First-principles data

Compound & Symmetry & Method & Result \\
\hline
KNa3Au2P2 & Pm, monoclinic & r2SCAN shifted to the HSE06 gap & calculated absorption onset relative to the band gap 0.35 eV; direct absorption edge (α = 10 μm⁻¹) 1.63 eV; direct-transition absorption coefficient α(589 nm) 31 per μm; ideal PCE at 0.5 μm absorber thickness (direct transitions only) 22.0 % \\
CaAg2GaAl & Imm2 & DFT-r2SCAN & Ag 4d electron count per atom (filled states) 9.8; occupied Ag 4d band center relative to the Fermi level -5.26 eV; Ga 4s electron count per atom (filled states) 1.3; occupied Ga 4s band center relative to the Fermi level -6.59 eV; Ga 4p electron count per atom (filled states) 2.8; occupied Ga 4p band center relative to the Fermi level -2.58 eV \\
C9H8N2S & P4_3, tetragonal & r2SCAN+rVV10 & energy separation between the two highest valence bands 0.00 eV \\
MnFeRhSi & F-43m & DFT-r2SCAN & Drude plasma frequency 2.24 eV; r.m.s. Fermi speed 2.55 ×10⁵ m/s; ρ0λ product 27.2 ×10⁻¹⁶ Ω m² \\